Simulation summary

orthorhombic Ni2Pd3Cu3 intermetallic (Immm) | r²SCAN | average Bader volume per Ni atom: 11.1 Å3 | average Bader volume per Pd atom: 15.3 Å3 | average Bader volume per Cu atom: 11.0 Å3